{"formula": "amorphous In-Ga-Zn oxide (In:Ga:Zn = 5:1:6)", "case": "O atom (bonded to 1 In, 1 Ga and 2 Zn; 3.39 Å from the defect) at interstitial H (charge +1; as a hydroxyl; nearest metals In at 2.4 Å, Zn at 2.5 Å, In at 2.6 Å, In at 2.7 Å and In at 3.0 Å)", "xc": "DFT-r2SCAN", "remark": "not checked against measurements; a learned potential made the glass; without the cell's charged background, about 0.2 eV higher per unit of positive charge; with the core hole its sign may differ", "initial-state chemical shift of the O 1s binding energy from its mean in the defect-free film [eV]": 0.33, "O 1s binding energy shift in the initial-state approximation, relative to the same atom without the defect [eV]": 0.18}
{"formula": "monolayer of WS2", "case": "one impact of a neutral 15 eV Ar atom, incident along the normal, aimed at a point 0.1 Å from the highest atom, which is S, on a line that passes 0.10 Å from S at the top and 1.73 Å from W 1.6 Å below the top, slab at 0 K, at the moment of the greatest force on the projectile", "xc": "DFT-r2SCAN", "remark": "not checked against measurements; one trajectory, not a mean", "potential energy V (zero for the slab at rest with the projectile far away) [eV]": 7.77}